Simulation summary

BiZnTi6 [Pm-3, no. 200], neutral Zn on the Bi site, 32-atom simulation cell by optPBE-vdW => DOS near EF (about ±0.4 eV) 1.418 states/eV per atom
Rh2MnMg [P4/mmm, no. 123], Fe-for-Mn substitution, sublattice concentration 1/8 by optB88-vdW => DOS near EF (about ±0.4 eV) 0.690 states/eV per atom, spin polarization around the Fermi energy -5.90 %, total spin magnetic moment of the cell 0.205 μ_B, largest on-site spin moment 3.289 μ_B
RhTaZr2 [P4/mmm, no. 123] by optPBE-vdW => DOS near EF (about ±0.4 eV) 0.925 states/eV per atom
Ga2Cu2ScMg [P-3m1, no. 164], Au-for-Cu substitution, sublattice concentration 1/12 by DFT (PBEsol) => DOS near EF (about ±0.4 eV) 0.418 states/eV per atom
WNbSe3Te [P3m1, no. 156], neutral Se vacancy (site 2 of 6), 48-atom simulation cell by HISS (remark: doubtful: the cells may differ in a second way, such as a distortion that only some of them made, so their differences needn't come from the stated change) => DOS near EF (about ±0.4 eV) 0.348 states/eV per atom
ordered Mg1.5Zn0.5IrSi [P3m1, no. 156], Mn-for-Mg substitution (next to 4 Ir, 4 Mg and 3 Si), sublattice concentration 1/12 by HSE06 hybrid DFT => DOS near EF (about ±0.4 eV) 0.210 states/eV per atom, spin polarization around the Fermi energy 9.97 %, total spin magnetic moment of the cell 4.38 μ_B, largest on-site spin moment 4.401 μ_B
α-Sn [Fd-3m], Pd substituting for Sn, 1 in 32 by TM => DOS near EF (about ±0.4 eV) 0.257 states/eV per atom
Au5In3 [Cmcm], Pb substituting for In (7-fold site), 1 in 12 by r2SCAN meta-GGA => DOS near EF (about ±0.4 eV) 0.298 states/eV per atom
ordered LaIr2Ge0.5Si1.5 [P-4m2, no. 115], neutral Ir self-interstitial, 30-atom simulation cell by BEEF-vdW => DOS near EF (about ±0.4 eV) 0.448 states/eV per atom
FeRuCaP2 [I-4m2, no. 119], Te-for-P substitution, sublattice concentration 1/10 by r2SCAN meta-GGA => DOS near EF (about ±0.4 eV) 0.408 states/eV per atom
GaAgMg2Ba [I4mm, no. 107], neutral Ba vacancy, 25-atom simulation cell by DFT (PBEsol) => DOS near EF (about ±0.4 eV) 0.676 states/eV per atom
Rh2BaP2 [I4/mmm, no. 139] by optB86b-vdW => DOS near EF (about ±0.4 eV) 0.680 states/eV per atom
FeZrBa2O6 [I4/mmm, no. 139], neutral O vacancy, 30-atom simulation cell by HSE06 hybrid DFT => DOS near EF (about ±0.4 eV) 0.089 states/eV per atom, spin polarization around the Fermi energy 99.05 %, total spin magnetic moment of the cell 14 μ_B, largest on-site spin moment 4.087 μ_B
Ga3Lu5O [Fmmm, no. 69] by HSE06 hybrid DFT => DOS near EF (about ±0.4 eV) 0.225 states/eV per atom
ZrSc3O6 [P21/m, no. 11] by r2SCAN meta-GGA => DOS near EF (about ±0.4 eV) 0.093 states/eV per atom, polycrystalline shear modulus in the Voigt-Reuss-Hill approximation 95.45 GPa, Hill-averaged Young's modulus 247.2 GPa, isotropic Poisson ratio (VRH) 0.295, aggregate compressional wave velocity VP 8.241 km/s, aggregate shear-wave velocity VS 4.445 km/s
CsCl-type RuSi [Pm-3m] by PBEsol+SOC => DOS near EF (about ±0.4 eV) 0.151 states/eV per atom
Sc3C2Sb [P63/mmc, no. 194], Nb-for-Sc substitution (3-fold site), sublattice concentration 1/18 by r2SCAN+D3(BJ)-ATM (remark: doubtful: the cells may differ in a second way, such as a distortion that only some of them made, so their differences needn't come from the stated change) => DOS near EF (about ±0.4 eV) 0.318 states/eV per atom
Fe4TiMg [F-43m, no. 216], Mn-for-Mg substitution, sublattice concentration 1/4 by r2SCAN meta-GGA (remark: doubtful) => DOS near EF (about ±0.4 eV) 0.739 states/eV per atom, spin polarization around the Fermi energy -43.07 %, total spin magnetic moment of the cell 34.34 μ_B, largest on-site spin moment 3.662 μ_B
CoPd [P3m1], Ir substituting for Co (site 3 of 3), 8.33% Ir by DFT (PBEsol) => DOS near EF (about ±0.4 eV) 1.080 states/eV per atom, spin polarization around the Fermi energy -51.06 %, total spin magnetic moment of the cell 24.73 μ_B, largest on-site spin moment 1.997 μ_B
InZn4Ba2Ge3 [P-4m2, no. 115], neutral Ge vacancy (4-fold site), 30-atom simulation cell by r2SCAN+SOC => DOS near EF (about ±0.4 eV) 0.295 states/eV per atom
Ru3Zr2Hf [P4/mmm, no. 123], W-for-Hf substitution, sublattice concentration 1/4 by r2SCAN meta-GGA => DOS near EF (about ±0.4 eV) 0.524 states/eV per atom
shandite-type Tl2Pd3S2 by DFT (PBEsol) => DOS near EF (about ±0.4 eV) 0.504 states/eV per atom, polycrystalline shear modulus in the Voigt-Reuss-Hill approximation 19.37 GPa, Hill-averaged Young's modulus 53.23 GPa, elastic stiffness coefficient c11 96.99 GPa, elastic stiffness coefficient c12 67.79 GPa, elastic stiffness coefficient c13 48.25 GPa
Ga5Ti3 [Pmmm, no. 47] by r2SCAN meta-GGA => DOS near EF (about ±0.4 eV) 0.475 states/eV per atom
MoTi2C3 [Pnma, no. 62] by vdW-DF3-opt2 => DOS near EF (about ±0.4 eV) 0.351 states/eV per atom
MnCo2Sn [Fm-3m], In substituting for Mn, 1 in 8 by BEEF-vdW => DOS near EF (about ±0.4 eV) 0.485 states/eV per atom, spin polarization around the Fermi energy 32.03 %, total spin magnetic moment of the cell 36.46 μ_B, largest on-site spin moment 3.262 μ_B
Pd25Nb9Ge2 [Cm, no. 8], two dopants in close proximity by optB88-vdW => DOS near EF (about ±0.4 eV) 0.601 states/eV per atom
Ni5Pd7Co2 [P3m1, no. 156] by r2SCAN meta-GGA => DOS near EF (about ±0.4 eV) 1.046 states/eV per atom, spin polarization around the Fermi energy -65.79 %, largest on-site spin moment 2.201 μ_B
WRb2ClI2Br3 [Fmm2, no. 42] by optB88-vdW => DOS near EF (about ±0.4 eV) 0.819 states/eV per atom
Sn5Ge5Si2 [Pm] by HSE12s => DOS near EF (about ±0.4 eV) 0.034 states/eV per atom
2H-niobium diselenide by rev-vdW-DF2 => DOS near EF (about ±0.4 eV) 0.735 states/eV per atom
ZrMn6AlSn5 [P-6m2] by BEEF-vdW => DOS near EF (about ±0.4 eV) 0.594 states/eV per atom, spin polarization around the Fermi energy 2.07 %, largest on-site spin moment 2.228 μ_B
cubic Laves phase Ni2Sc, Ti-for-Sc substitution, sublattice concentration 1/8 by r2SCAN meta-GGA => DOS near EF (about ±0.4 eV) 0.804 states/eV per atom